{"formula": "a free-standing (001) film of 6 cation layers cut from anatase (I41/amd) TiO2", "case": "2×2 cell, with 6 HF taken up on each face per 57 Å² cell", "xc": "LDA on r2SCAN+rVV10 geometries", "remark": "not checked against measurements; these methods wrongly put other TiO2 phases below rutile", "E − E(bulk P42/mnm rutile + free HF) at 0 K [meV per cation]": -484.2, "relative energy of the corresponding bulk phase (bulk rutile, P42/mnm, taken as zero) [meV per cation]": -35.8}